First-principles data

band alignment (HSE06, as a correction to r2SCAN+rVV10) gives a CsTbTeCl2(100) slab in P4/mbm, tetragonal (remark: 4f levels left out) a HSE06 carrier barrier min(ΔEc, ΔEv) from Si of 0.06 eV, a HSE06 hole injection barrier from silicon at the most stable surface of 0.06 eV and a ΔEc relative to Si (HSE06, lowest-energy surface) of 1.18 eV.
band alignment (HSE06, as a correction to r2SCAN+rVV10) gives an ordered Cs1.5K0.5TeO3(0001) slab in P-3m1, trigonal (remark: about 0.5 eV more on a face of like energy) a HSE06 carrier barrier min(ΔEc, ΔEv) from Si of -0.86 eV and a HSE06 hole injection barrier from silicon at the most stable surface of -0.86 eV.
band alignment (HSE06, as a correction to r2SCAN+rVV10) gives a RbKNa2Bi2Si2O7(CO3)2(001) slab in P-1, triclinic a HSE06 carrier barrier min(ΔEc, ΔEv) from Si of -0.96 eV, a HSE06 hole injection barrier from silicon at the most stable surface of -0.96 eV and a ΔEc relative to Si (HSE06, lowest-energy surface) of 4.85 eV.
band alignment (HSE06, as a correction to r2SCAN+rVV10) gives a Sm6MoO12(0001) slab in R-3, rhombohedral (remark: 4f levels left out) a HSE06 carrier barrier min(ΔEc, ΔEv) from Si of 1.11 eV, a HSE06 hole injection barrier from silicon at the most stable surface of 1.22 eV and a ΔEc relative to Si (HSE06, lowest-energy surface) of 1.11 eV.
band alignment (HSE06, as a correction to r2SCAN+rVV10) predicts that an Ag2SnTe2S(100) slab in Cmc21, orthorhombic has a HSE06 carrier barrier min(ΔEc, ΔEv) from Si of -0.40 eV, a HSE06 hole injection barrier from silicon at the most stable surface of -0.16 eV and a ΔEc relative to Si (HSE06, lowest-energy surface) of -0.40 eV.